First-principles data

* La2Rh3GaGe4 [P-4m2]: r2SCAN reflectivity at 450 nm 44 %, reflectivity at 550 nm 46 %, reflectivity at 633 nm 51 %, reflectivity at 650 nm 53 %
* triclinic C4H14B5NO11 [P-1]: r2SCAN+rVV10 ΔE(VB1–VB2) 0.02 eV
* orthorhombic Ag6Au5Zn [Immm]: r2SCAN ε_2^inter(0.5 eV) 55, ε_2^inter(0.75 eV) 17, ε_2^inter(1 eV) 11, ε_2^inter(1.25 eV) 8.7, ε_2^inter(1.5 eV) 4.3, ε_2^inter(2 eV) 2.0
* triclinic C13H9NO6 [P-1]: r2SCAN+rVV10 EFG tensor eigenvalue V_zz for N -2.39 ×10²¹ V/m², EFG asymmetry parameter η at the N site 0.11, N quadrupolar coupling magnitude 1.18 MHz, highest ν_NQR(N) 0.920 MHz
* rhombohedral Rb4Ce3NpS8 [R-3m]: r2SCAN+rVV10 E above hull 0.0 meV atom⁻¹, crystal binding energy relative to isolated atoms 4.95 eV per atom, D_calc 4.44 g/cm³
* hexagonal Sc3Rh2IrSn3 [P-62m]: r2SCAN N(E_F) 0.60 per eV per atom
* SrRh4B [P6/mmm]: r2SCAN intraband plasma frequency 3.82 eV, Fermi-surface rms average of v_F 2.95 ×10⁵ m/s, ρ·λ 11.0 ×10⁻¹⁶ Ω m², minimum plasma energy ħω_p 3.73 eV, maximum plasma frequency 3.97 eV, resistivity × MFP along the best axis 9.08 ×10⁻¹⁶ Ω m²
* beta-SnWO4: r2SCAN density-of-states mass of conduction electrons 21 m_e, conduction band effective density of states N_c at 300 K 2.4e+21 cm^-3, spacing of the two lowest CBs 0.00 eV, hole eff. mass 4.8 m_e, hole density-of-states effective mass 12 m_e, valence band effective density of states N_v at 300 K 1.1e+21 cm^-3
* Na3RuO4 [C2/m]: r2SCAN C11 148 GPa, C12 47.8 GPa, C13 36.9 GPa, C22 149 GPa, C23 32.3 GPa, C33 148 GPa
* NbVB [I4/mmm]: r2SCAN first-neighbor distance r(V–V) 2.35 Å, shortest V–B bond length 2.37 Å, shortest Nb–B bond length 2.44 Å
* ScSe [Cmcm]: r2SCAN+rVV10 unscreened intraband plasma energy 3.19 eV, smallest principal Drude plasma energy ħω_p 1.63 eV, first (lowest) plasmon energy 2.34 eV, width of the transparency window above the plasmon 0.00 eV, LSPR quality factor −ε′/ε″ (λ = 633 nm) 0.39, solar absorptance of an opaque sample 58 %
* tetragonal Hf4NiGa [I422]: r2SCAN ε_2^inter(0.5 eV) 110, ε_2^inter(0.75 eV) 73, ε_2^inter(1 eV) 52, ε_2^inter(1.25 eV) 35, ε_2^inter(1.5 eV) 24, ε_2^inter(2 eV) 13